{"compound": "amorphous InZnO_x (In/Zn = 1/5)", "system": "Zn atom (bonded to 4 O; 3.90 Å from the defect) at an O vacancy holding one H (charge -1; as H on metal; the missing O was bonded to 1 In and 3 Zn; nearest metals Zn at 1.6 Å, Zn at 1.9 Å, In at 2.1 Å, Zn at 2.5 Å and Zn at 3.1 Å)", "method": "LAK on r²SCAN geometries", "remark": "such values missed their lab check; a learned potential made the glass; it may ionize in a larger cell; metals trap two of the electrons, and in HSE06 such forms are almost never as stable as charge +1", "quadrupole coupling C_Q of ⁶⁷Zn [MHz]": 24.3}
{"compound": "amorphous Ga-Zn oxide (Ga:Zn = 1:2)", "system": "Zn atom (bonded to 4 O; 2.39 Å from the defect) at interstitial H (charge -1; as a hydroxyl; nearest metals Zn at 2.3 Å, Zn at 2.4 Å, Zn at 2.4 Å, Zn at 2.7 Å and Ga at 2.9 Å)", "method": "LAK on r²SCAN geometries", "remark": "such values missed their lab check; a learned potential made the glass; it may ionize in a larger cell; metals trap two of the electrons, and in HSE06 such forms are almost never as stable as charge +1; includes a lasting rearrangement of the glass", "quadrupole coupling C_Q of ⁶⁷Zn [MHz]": -24.9}
{"compound": "amorphous GaZnO_x (Ga/Zn = 1/1)", "system": "Zn atom (bonded to 4 O at 1.95 to 2.13 Å), melt-quench model no. 6, without defects", "method": "r²SCAN with semicore states", "remark": "such values missed their lab check; a learned potential made the glass", "quadrupole coupling C_Q of ⁶⁷Zn [MHz]": 20.1}
{"compound": "amorphous In-Ga-Zn oxide (In:Ga:Zn = 2:1:3)", "system": "Zn atom (bonded to 4 O; to 5 O without the defect; 3.91 Å from the defect) at an O vacancy holding two H (charge 0; as two H on metals; the missing O was bonded to 1 Ga and 3 Zn; nearest metals Zn at 1.9 Å, Zn at 2.0 Å, Zn at 2.5 Å, Ga at 3.2 Å and Zn at 3.3 Å)", "method": "HSE06 on r²SCAN geometries", "remark": "such values missed their lab check; a learned potential made the glass", "quadrupole coupling C_Q of ⁶⁷Zn [MHz]": 24.7}
{"compound": "amorphous Ga-Zn oxide (Ga:Zn = 1:5)", "system": "Zn atom (bonded to 4 O at 1.96 to 2.01 Å) (the higher in coupling of 2 such), defect-free, quenched sample 7", "method": "LAK on r²SCAN geometries", "remark": "such values missed their lab check; a learned potential made the glass", "quadrupole coupling C_Q of ⁶⁷Zn [MHz]": 19.6}